Computed values

When RhPt3Zn4 in P4/mmm is calculated with DFT (r2SCAN), the weight loss as zinc in the first decomposition step is 6.9 %.